pristine Cu(111), surface Cu atom (bonded to 9 Cu, and to C of the adsorbate; level with the adsorbate-free surface's top heavy atom) beside intact adsorbed dicobalt hexacarbonyl tert-butylacetylene, coverage 0.67 per nm²
functional: RPBE ΔSCF on r2SCAN+rVV10 geometries
remark: its lab check passed, but had no case like this; partly dissociated, with a bond stretched by over 18%
Cu 2p3/2 core-level binding energy (CLBE, Fermi-level reference, aligned to one measured peak): 932.71 eV
EB(Cu 2p3/2) − EB(substrate Cu 2p3/2): -0.10 eV

bare Cu2O(111), surface Cu atom (bonded to 2 O; 0.7 Å below the adsorbate-free surface's top heavy atom) beside reacted GaMe3 (split into C2H6Ga (on O) and CH3O (with O from the slab, with no bond to the surface)), coverage 0.81 per nm²
functional: HSE06 ΔSCF on r2SCAN+rVV10 geometries
remark: its lab check passed, but had no case like this; another termination may be more stable; the surface is metastable, as it has a lower form; includes a rearrangement of the slab; its calibration, in a metal, may not carry over; other products may be lower; less sure for a transition metal in a compound
BE(Cu 2p3/2) relative to E_vac of the surface prior to adsorption (single-line experimental calibration): 937.69 eV